According to DFT-r2SCAN, tetragonal Sn$_4$MgTe$_5$ (I4/m) (remark: doubtful: the gap is so narrow that the bands may be inverted) has a hole eff. mass (directional harmonic avg.) of 0.115 m_0.